First-principles data

TASK on r2SCAN geometries run on diamond (space group Fd-3m) doped with 3.12 at.% substitutional boron on carbon sites (5.5×10²¹ atoms/cm³), periodic array of neutral dopants, at the undoped r2SCAN lattice, no spin-orbit coupling (remark: the same calculation in HSE06 missed its lab check) finished: calculated change in the band gap (undoped host with as many holes in jellium) = 0.052 eV, optical effective mass (undoped host with as many holes in jellium) = 0.500 m_e, unscreened plasma energy (undoped host with as many holes in jellium) = 3.91 eV
LAK on r2SCAN geometries run on GaP (F-43m) at 6.25% Cd occupancy of the Ga site (1.5×10²¹ Cd atoms per cm³), periodic array of neutral dopants, at the undoped r2SCAN lattice, no spin-orbit coupling (remark: the same calculation in HSE06 missed its lab check) finished: calculated change in the band gap (undoped host with as many holes in jellium) = 0.042 eV, optical effective mass (undoped host with as many holes in jellium) = 0.514 m_e, unscreened plasma energy (undoped host with as many holes in jellium) = 2.03 eV
LAK on r2SCAN geometries run on Hg-doped GaAs (F-43m, 3.4×10²⁰ cm⁻³, 1.56% of Ga sites substituted), periodic array of neutral dopants, at the undoped r2SCAN lattice, no spin-orbit coupling (remark: the same calculation in HSE06 missed its lab check) finished: calculated change in the band gap (undoped host with as many holes in jellium) = 0.000 eV, rise of the absorption edge (undoped host with as many holes in jellium) = 0.281 eV, optical effective mass (undoped host with as many holes in jellium) = 0.411 m_e, unscreened plasma energy (undoped host with as many holes in jellium) = 1.07 eV
r2SCAN on r2SCAN+rVV10 geometries run on MoS2 (2H polytype, P63/mmc) containing 5.8×10²⁰ Re atoms per cm³ on 3.12% of its Mo lattice sites, bulk layered crystal, periodic array of neutral dopants, at the undoped r2SCAN+rVV10 lattice, no spin-orbit coupling (remark: the same calculation in HSE06 missed its lab check) finished: calculated change in the band gap (undoped host with as many electrons in jellium) = -0.003 eV
TASK on r2SCAN geometries run on BP (F-43m) with Ge on 3.12% of the B sites (1.3×10²¹ cm⁻³), periodic array of neutral dopants, at the undoped r2SCAN lattice, no spin-orbit coupling (remark: the same calculation in HSE06 missed its lab check) finished: calculated change in the band gap (undoped host with as many electrons in jellium) = -0.019 eV, optical effective mass (undoped host with as many electrons in jellium) = 0.386 m_e, unscreened plasma energy (undoped host with as many electrons in jellium) = 2.19 eV
LAK on r2SCAN+rVV10 geometries run on 2H-WSe2 (P63/mmc) doped on the W site to V/(V + W) = 12.5% (2.0×10²¹ cm⁻³), bulk layered crystal, periodic array of neutral dopants, at the undoped r2SCAN+rVV10 lattice, no spin-orbit coupling (remark: the same calculation in HSE06 missed its lab check) finished: calculated change in the band gap (undoped host with as many holes in jellium) = 0.001 eV
r2SCAN on r2SCAN+rVV10 geometries run on Br-substituted γ-InSe (R3m, 2% Br on the Se site, 3.4×10²⁰ cm⁻³), bulk layered crystal, periodic array of neutral dopants, site beside 3 In (in its layer's upper half, along z), at the undoped r2SCAN+rVV10 lattice, site symmetry 3m, no spin-orbit coupling (remark: the same calculation in HSE06 missed its lab check; another form is close in energy, and other methods may prefer it) finished: calculated change in the band gap (undoped host with as many electrons in jellium) = -0.003 eV
TASK on r2SCAN geometries run on α-Ga2O3 (R-3c) with a 4.17% Cl fraction on the O sublattice (2.6×10²¹ cm⁻³), periodic array of neutral dopants, at the undoped r2SCAN lattice, no spin-orbit coupling (remark: the same calculation in HSE06 missed its lab check) finished: calculated change in the band gap (undoped host with as many electrons in jellium) = -0.072 eV, optical effective mass (undoped host with as many electrons in jellium) = 0.537 m_e, unscreened plasma energy (undoped host with as many electrons in jellium) = 2.58 eV
DFT (r2SCAN) run on titanium-doped Zn2SnO4 (P4122) with Ti substituting on 3.12% of Zn sites (7.7×10²⁰ cm⁻³), periodic array of neutral dopants, site beside 6 O, at the undoped r2SCAN lattice, no spin-orbit coupling (remark: the same calculation in HSE06 missed its lab check) finished: calculated change in the band gap (undoped host with as many electrons in jellium) = -0.010 eV, rise of the absorption edge (undoped host with as many electrons in jellium) = 0.955 eV, optical effective mass (undoped host with as many electrons in jellium) = 0.398 m_e, unscreened plasma energy (undoped host with as many electrons in jellium) = 1.63 eV
HSE06 on r2SCAN geometries run on GaP (F-43m) with Se on 3.12% of the P sites (7.7×10²⁰ cm⁻³), periodic array of neutral dopants, at the undoped r2SCAN lattice, no spin-orbit coupling (remark: this method missed its lab check) finished: calculated change in the band gap (undoped host with as many electrons in jellium) = -0.030 eV
DFT (r2SCAN) run on Ta-substituted beta-Ga2O3 (C2/m, Ga-site fraction 2.5%, dopant concentration 9.5×10²⁰ cm⁻³), periodic array of neutral dopants, site beside 6 O, at the undoped r2SCAN lattice, site symmetry m, no spin-orbit coupling (remark: the same calculation in HSE06 missed its lab check) finished: calculated change in the band gap (undoped host with as many electrons in jellium) = -0.012 eV, rise of the absorption edge (undoped host with as many electrons in jellium) = 1.039 eV, optical effective mass (undoped host with as many electrons in jellium) = 0.425 m_e, unscreened plasma energy (undoped host with as many electrons in jellium) = 1.76 eV
TASK on r2SCAN geometries run on Ge-doped α-Ga2O3 (space group R-3c), 1.56% Ge on the Ga sublattice, 6.5×10²⁰ cm⁻³, periodic array of neutral dopants, at the undoped r2SCAN lattice, no spin-orbit coupling (remark: the same calculation in HSE06 missed its lab check) finished: calculated change in the band gap (undoped host with as many electrons in jellium) = -0.018 eV, optical effective mass (undoped host with as many electrons in jellium) = 0.387 m_e, unscreened plasma energy (undoped host with as many electrons in jellium) = 1.52 eV
LAK on r2SCAN geometries run on GaP (F-43m) with Si on 6.25% of the P sites (1.5×10²¹ cm⁻³), periodic array of neutral dopants, at the undoped r2SCAN lattice, no spin-orbit coupling (remark: the same calculation in HSE06 missed its lab check) finished: calculated change in the band gap (undoped host with as many holes in jellium) = 0.042 eV, optical effective mass (undoped host with as many holes in jellium) = 0.514 m_e, unscreened plasma energy (undoped host with as many holes in jellium) = 2.03 eV
DFT (r2SCAN) run on H-doped In2O3 (Ia-3, 4.8×10²⁰ cm⁻³, 1.04% of O sites substituted), periodic array of neutral dopants, at the undoped r2SCAN lattice, no spin-orbit coupling (remark: the same calculation in HSE06 missed its lab check) finished: calculated change in the band gap (undoped host with as many electrons in jellium) = -0.009 eV, rise of the absorption edge (undoped host with as many electrons in jellium) = 0.846 eV, optical effective mass (undoped host with as many electrons in jellium) = 0.329 m_e, unscreened plasma energy (undoped host with as many electrons in jellium) = 1.41 eV
DFT (r2SCAN) run on Ca-doped InP (F-43m, 3.1×10²⁰ cm⁻³, 1.56% of In sites substituted), periodic array of neutral dopants, at the undoped r2SCAN+rVV10 lattice, no spin-orbit coupling (remark: the same calculation in HSE06 missed its lab check) finished: calculated change in the band gap (undoped host with as many holes in jellium) = 0.006 eV, rise of the absorption edge (undoped host with as many holes in jellium) = 0.219 eV, optical effective mass (undoped host with as many holes in jellium) = 0.497 m_e, unscreened plasma energy (undoped host with as many holes in jellium) = 0.922 eV
LAK on r2SCAN geometries run on rutile GeO2 (P42/mnm) containing 1.5×10²¹ cm⁻³ substitutional Sb on Ge sites (4.17% site fraction), periodic array of neutral dopants, at the undoped r2SCAN lattice, no spin-orbit coupling (remark: the same calculation in HSE06 missed its lab check) finished: calculated change in the band gap (undoped host with as many electrons in jellium) = 0.005 eV, rise of the absorption edge (undoped host with as many electrons in jellium) = 1.509 eV, optical effective mass (undoped host with as many electrons in jellium) = 0.489 m_e, unscreened plasma energy (undoped host with as many electrons in jellium) = 2.05 eV
TASK on r2SCAN geometries run on rutile GeO2 (P42/mnm) containing 2.2×10²¹ cm⁻³ substitutional Cl on O sites (3.12% site fraction), periodic array of neutral dopants, at the undoped r2SCAN lattice, no spin-orbit coupling (remark: the same calculation in HSE06 missed its lab check) finished: calculated change in the band gap (undoped host with as many electrons in jellium) = -0.020 eV, rise of the absorption edge (undoped host with as many electrons in jellium) = 1.791 eV, optical effective mass (undoped host with as many electrons in jellium) = 0.559 m_e, unscreened plasma energy (undoped host with as many electrons in jellium) = 2.35 eV
LAK on r2SCAN geometries run on Cd-doped InSb (F-43m, 4.5×10²⁰ cm⁻³, 3.12% of In sites substituted), periodic array of neutral dopants, at the undoped r2SCAN+rVV10 lattice, no spin-orbit coupling (remark: the same calculation in HSE06 missed its lab check) finished: calculated change in the band gap (undoped host with as many holes in jellium) = -0.002 eV, rise of the absorption edge (undoped host with as many holes in jellium) = 0.397 eV, optical effective mass (undoped host with as many holes in jellium) = 0.381 m_e, unscreened plasma energy (undoped host with as many holes in jellium) = 1.28 eV
DFT (r2SCAN) run on Re-substituted InGaZnO4 (R3m, 11.1% of the Zn sublattice, 1.4×10²¹ cm⁻³), crystal with Ga and Zn in separate layers, periodic array of neutral dopants, at the undoped r2SCAN lattice, site symmetry 1, no spin-orbit coupling (remark: the same calculation in HSE06 missed its lab check; another form is close in energy, and other methods may prefer it) finished: calculated change in the band gap (undoped host with as many electrons in jellium) = -0.002 eV, rise of the absorption edge (undoped host with as many electrons in jellium) = 1.354 eV, optical effective mass (undoped host with as many electrons in jellium) = 0.465 m_e, unscreened plasma energy (undoped host with as many electrons in jellium) = 2.01 eV
HSE06 on r2SCAN geometries run on InAlP2 (P-4m2) with a substitutional Cd concentration of 6.8×10²⁰/cm³ (6.25% of Al lattice sites), ordered alloy, periodic array of neutral dopants, at the undoped r2SCAN lattice, no spin-orbit coupling (remark: this method missed its lab check) finished: calculated change in the band gap (undoped host with as many holes in jellium) = -0.005 eV, optical effective mass (undoped host with as many holes in jellium) = 0.621 m_e, unscreened plasma energy (undoped host with as many holes in jellium) = 1.23 eV
HSE06 on r2SCAN geometries run on InAlP2 (P-4m2) with Be on 6.25% of the Al sites (6.8×10²⁰ cm⁻³), ordered alloy, periodic array of neutral dopants, at the undoped r2SCAN lattice, no spin-orbit coupling (remark: this method missed its lab check) finished: calculated change in the band gap (undoped host with as many holes in jellium) = -0.005 eV, optical effective mass (undoped host with as many holes in jellium) = 0.621 m_e, unscreened plasma energy (undoped host with as many holes in jellium) = 1.23 eV
HSE06 on r2SCAN+rVV10 geometries run on HfS2 in space group P-3m1 doped to 1.7×10²¹ cm⁻³ with Cl on the S sublattice (5.56% of sites), bulk layered crystal, periodic array of neutral dopants, at the undoped r2SCAN+rVV10 lattice, no spin-orbit coupling (remark: this method missed its lab check) finished: calculated change in the band gap (undoped host with as many electrons in jellium) = -0.016 eV, optical effective mass (undoped host with as many electrons in jellium) = 0.666 m_e, unscreened plasma energy (undoped host with as many electrons in jellium) = 1.85 eV
LAK on r2SCAN geometries run on cubic SrTiO3 (Pm-3m) containing 6.2×10²⁰ cm⁻³ substitutional W on Ti sites (3.7% site fraction), periodic array of neutral dopants, at the undoped r2SCAN lattice, no spin-orbit coupling (remark: the same calculation in HSE06 missed its lab check) finished: calculated change in the band gap (undoped host with as many electrons in jellium) = 0.106 eV, optical effective mass (undoped host with as many electrons in jellium) = 0.777 m_e, unscreened plasma energy (undoped host with as many electrons in jellium) = 1.49 eV
DFT (r2SCAN) run on Zn2SnO4 (P4122) with 6.25% of the Zn sites occupied by Ti (1.5×10²¹ cm⁻³), periodic array of neutral dopants, site beside 6 O, at the undoped r2SCAN lattice, site symmetry 2, no spin-orbit coupling (remark: the same calculation in HSE06 missed its lab check) finished: calculated change in the band gap (undoped host with as many electrons in jellium) = -0.021 eV, rise of the absorption edge (undoped host with as many electrons in jellium) = 1.362 eV, optical effective mass (undoped host with as many electrons in jellium) = 0.469 m_e, unscreened plasma energy (undoped host with as many electrons in jellium) = 2.13 eV
TASK on r2SCAN geometries run on Li-doped CdTe (F-43m, 2.3×10²⁰ cm⁻³, 1.56% of Cd sites substituted), periodic array of neutral dopants, at the undoped r2SCAN+rVV10 lattice, no spin-orbit coupling (remark: the same calculation in HSE06 missed its lab check) finished: calculated change in the band gap (undoped host with as many holes in jellium) = 0.008 eV, rise of the absorption edge (undoped host with as many holes in jellium) = 0.169 eV, optical effective mass (undoped host with as many holes in jellium) = 0.605 m_e, unscreened plasma energy (undoped host with as many holes in jellium) = 0.718 eV
LAK on r2SCAN geometries run on wurtzite-phase CdSe (P6_3mc) with an Cl concentration of 4.9×10²⁰ cm⁻³ (2.78% of the Se sites), periodic array of neutral dopants, at the undoped r2SCAN+rVV10 lattice, no spin-orbit coupling (remark: the same calculation in HSE06 missed its lab check) finished: calculated change in the band gap (undoped host with as many electrons in jellium) = -0.003 eV, rise of the absorption edge (undoped host with as many electrons in jellium) = 1.157 eV, optical effective mass (undoped host with as many electrons in jellium) = 0.337 m_e, unscreened plasma energy (undoped host with as many electrons in jellium) = 1.41 eV
LAK on r2SCAN geometries run on InAlP2 (P-4m2) with C on 6.25% of the P sites (1.4×10²¹ cm⁻³), ordered alloy, periodic array of neutral dopants, at the undoped r2SCAN lattice, no spin-orbit coupling (remark: the same calculation in HSE06 missed its lab check) finished: calculated change in the band gap (undoped host with as many holes in jellium) = 0.048 eV, optical effective mass (undoped host with as many holes in jellium) = 0.740 m_e, unscreened plasma energy (undoped host with as many holes in jellium) = 1.59 eV
HSE06 on r2SCAN geometries run on ZnSe (F-43m) with Li on 3.12% of the Zn sites (6.9×10²⁰ cm⁻³), periodic array of neutral dopants, at the undoped r2SCAN lattice, no spin-orbit coupling (remark: this method missed its lab check) finished: calculated change in the band gap (undoped host with as many holes in jellium) = -0.003 eV, rise of the absorption edge (undoped host with as many holes in jellium) = 0.280 eV, optical effective mass (undoped host with as many holes in jellium) = 0.668 m_e, unscreened plasma energy (undoped host with as many holes in jellium) = 1.19 eV
TASK on r2SCAN geometries run on heavily sulfur-doped 3C-SiC (F-43m, doping concentration 1.5×10²¹ cm⁻³, 3.12% C-site substitution), periodic array of neutral dopants, at the undoped r2SCAN lattice, no spin-orbit coupling (remark: the same calculation in HSE06 missed its lab check) finished: calculated change in the band gap (undoped host with as many electrons in jellium) = -0.087 eV, optical effective mass (undoped host with as many electrons in jellium) = 0.382 m_e, unscreened plasma energy (undoped host with as many electrons in jellium) = 3.30 eV
HSE06 on r2SCAN geometries run on Ge-doped AlSb (F-43m, 5.4×10²⁰ cm⁻³, 3.12% of Sb sites substituted), periodic array of neutral dopants, at the undoped r2SCAN+rVV10 lattice, no spin-orbit coupling (remark: this method missed its lab check) finished: calculated change in the band gap (undoped host with as many holes in jellium) = 0.001 eV, optical effective mass (undoped host with as many holes in jellium) = 0.412 m_e, unscreened plasma energy (undoped host with as many holes in jellium) = 1.34 eV
HSE06 on r2SCAN geometries run on P-4m2 GaAlAs2 doped with 1.4×10²¹ cm⁻³ Be (12.5% of the Ga sites), ordered alloy, periodic array of neutral dopants, at the undoped r2SCAN lattice, no spin-orbit coupling (remark: this method missed its lab check) finished: calculated change in the band gap (undoped host with as many holes in jellium) = -0.009 eV, rise of the absorption edge (undoped host with as many holes in jellium) = 0.376 eV, optical effective mass (undoped host with as many holes in jellium) = 0.494 m_e, unscreened plasma energy (undoped host with as many holes in jellium) = 1.95 eV
LAK on r2SCAN geometries run on AlAs (F-43m) with Cd on 6.25% of the Al sites (1.4×10²¹ cm⁻³), periodic array of neutral dopants, at the undoped r2SCAN lattice, no spin-orbit coupling (remark: the same calculation in HSE06 missed its lab check) finished: calculated change in the band gap (undoped host with as many holes in jellium) = 0.042 eV, optical effective mass (undoped host with as many holes in jellium) = 0.598 m_e, unscreened plasma energy (undoped host with as many holes in jellium) = 1.77 eV